Simulation summary

hexagonal Li2Pd (P6/mmm) by DFT (r2SCAN) (remark: not checked against measurements; the lattice has imaginary phonons at 295 K in one or more functionals) => S_F, summed over both spins 24.0 Å⁻², average carrier speed at the Fermi level 9.57 ×10⁵ m/s, electronic density of states at the Fermi energy, N(E_F) 0.226 states/(eV atom)
amorphous InGaZnO4 of low density (5.24 g/cm³), 11 non-hydroxyl O atoms (those within 4 Å of the defect) at interstitial H (charge -1; as a hydroxyl; nearest metals Zn at 2.3 Å, Zn at 2.6 Å, In at 2.9 Å, In at 3.0 Å and In at 3.3 Å) by DFT (r2SCAN) (remark: not checked against measurements; a learned potential made the glass; metals trap two of the electrons, and in HSE06 such forms are almost never as stable as charge +1; without the cell's charged background, about 0.2 eV higher per unit of positive charge) => average O 1s XPS binding-energy shift (initial-state approximation, referenced to the same atoms without the defect) 0.02 eV
Ru adatom on substrate-free graphene with a nanopore of four missing atoms (one C and its three nearest neighbours), where it lands by r2SCAN+rVV10 (remark: this method missed its lab check) => perpendicular distance from the mid-plane of the sheet 0.00 Å
freestanding (100)-oriented monoclinic ZrO2 (P21/c) thin film with a thickness of 6 cation layers, with 4 H2O taken up on each face per 28 Å² cell by r2SCAN+rVV10 (remark: not checked against measurements; some molecules are loosely bound and turn easily; sensitive to the arrangement of H) => mean Bader charge of H2O bound to no cations (at the face with the higher vacuum level) 0.00 e
Si(100)-(2×1) with coadsorbed OH and H (one pair per dimer, all OH along one edge of the dimer row), band of the symmetric C-H stretch of CH2 bonded to C and N (the higher in wavenumber of 2 such; one mode per cell) at the reacting site after the step O-H* + Hf(NEtMe)4 → O-Hf(NEtMe)3* + HNEtMe, 1.2 nm² cell by r2SCAN+rVV10 (remark: not checked against measurements; this method's intensities are noisy on Si and Ge, and weak ones by twofold or more; the product may have lower forms) => IR band intensity per simulation cell (electric field along the surface normal) 7.0 km/mol
gaseous silanol (SiH3(OH)), Si atom (bonded to 3 H and O), isolated molecule by PBEsol ΔSCF on r2SCAN+rVV10 geometries => Si 2p3/2 CEBE (vs. vacuum, calibrated to one measured line) 107.60 eV, Si 2p3/2 binding energy shift relative to Si bonded to 4 H in gas-phase SiH4 0.50 eV
α-cristobalite SiO2(101) with 4.9 single silanols per nm², C atom (in C4H10AlO4; bonded to H, O and 2 C) of the adsorbed product of the step O-AlMe(OiPr)* + O3 → O-Al(OiPr)(OOOMe)* (earlier: AlMe2(OiPr) monomer binds at O-H and loses Me as CH4), coverage 0.61 per nm² by r2SCAN ΔSCF on r2SCAN+rVV10 geometries (remark: not checked against measurements; the product may have lower forms) => chemical shift of the C 1s binding energy against C with H, O and 2 C neighbours in a free dimethylaluminium isopropoxide (DMAI) molecule 0.05 eV, initial-state part of the C 1s shift (relative to C bonded to H, O and 2 C in gaseous AlMe2(OiPr)) 0.65 eV, final-state (screening) part of the C 1s shift (relative to C bonded to H, O and 2 C in gaseous AlMe2(OiPr)) -0.60 eV
[Cu(C4H3O6)(H2O)3]⁻(aq), square pyramidal, doublet, ligand bound by 1 alcohol O and 1 carboxyl O, protonated at alcohol O; ligand, in any protonation state: L-tartrate by ωB97M-V/SMD//B3LYP-D4 with 12 explicit outer waters => intrinsic atomic orbital charge summed over the explicit outer waters -0.22 e
parallel-plate capacitor of wurtzite-type Al0.67Sc0.33N(0001) with both Pt(111) plates grounded, 8 cation planes thick, ordered alloy with zigzag chains of the rarer cation, fcc Pt strained to fit the film, abrupt single-domain model, with Al in place of all the outermost cations at its top interface, at the bottom electrode by LDA on r2SCAN+rVV10 geometries (remark: the same calculation in r2SCAN+rVV10 missed its lab check; includes any change in the interface's bonding) => change in electron Schottky barrier height on polarization reversal (P away from minus toward the electrode) -0.40 eV
polar orthorhombic (Pca21) HfO2, (011) film at -3% biaxial strain, lowest unconstrained path found for polarization reversal in 32 formula units by DFT-PBEsol (remark: not checked against measurements; the path passes a structure below both polar states) => activation barrier for ferroelectric switching 16.6 meV per formula unit
the gas-phase reaction InH2(tBu) → InH3 + Me2C=CH2 by r2SCAN-D4//PBE0-D3(BJ) (remark: not checked against measurements) => ΔH‡ (298 K), one step 131.5 kJ mol⁻¹
bare Ru(0001), TiCl4 adsorbed on a full inhibitor layer of bis(dimethylamino)dimethylsilane (bound by SiMe2(NMe2)2 → SiC6H17N2* + ½ H2; 1.9 per nm²), less one molecule per cell,, 1.57 nm² cell, gas at 10 Pa by transition-state theory on optB88-vdW//r2SCAN+rVV10 (remark: not checked against measurements; with estimated vibrations) => log10 θ_mol,eq (fractional, non-reactive) at 250 °C 0.0
the reaction MoONCl2* → MoONCl* + Cl* on Mo/N-terminated β-Mo2N(001) by harmonic transition-state theory on optB88-vdW//rev-vdW-DF2 (remark: the same calculation in rev-vdW-DF2 missed its lab check on barriers) => log10 of the rate constant of the forward reaction in s⁻¹ at 200 °C 11.4, log10 of the rate constant of the forward reaction in s⁻¹ at 300 °C 11.6, log10 of the rate constant of the forward reaction in s⁻¹ at 400 °C 11.8, log10(k_rev/s⁻¹) at 300 °C, per site at unit coverages 10.4
gas-phase ion-pair formation e⁻ + MeSH → CH2SH⁺ + H⁻ + e⁻, parent molecule: methanethiol by PBE0-D3(BJ)//ωB97X-D3(BJ) (remark: not checked against measurements) => 0 K thermochemical limit for the reaction 10.96 eV
monoclinic Nb7P4 (C2/m) by RPBE//rev-vdW-DF2 (remark: not checked against measurements) => ΔE_f (from solid Nb and black phosphorus) -0.89 eV per atom
interstitial O2 in an amorphous In–Ga–Zn oxide with atomic ratio In:Ga:Zn = 1:1:2, at a site beside a void where it rests at charge 0 as a triplet O2 molecule, with O bonded to no metal, and O bonded to no metal, Fermi level at the conduction band minimum, against O2 gas by hybrid DFT (HSE06) (remark: a learned potential made the glass; not checked against measurements, and a related check on crystals missed; without dispersion; one site in one model) => energy required to form the defect in charge state 0 0.47 eV, energy required to form the defect in charge state -1 0.18 eV, energy required to form the defect in charge state -2 -0.22 eV